Calculated properties

With DFT (r2SCAN), we obtain for a V_O–F complex near the Al2SiO5/GaN(0001) interface (1.1 Å from the N-face GaN (000-1) interface (interface 2) into the amorphous Al2SiO5) (remark: one site in one model; not checked against measurements) a F binding energy (positive if bound) relative to interstitial F 2.7 Å into amorphous Al2SiO5, Fermi level at the CBM of GaN of 0.83 eV.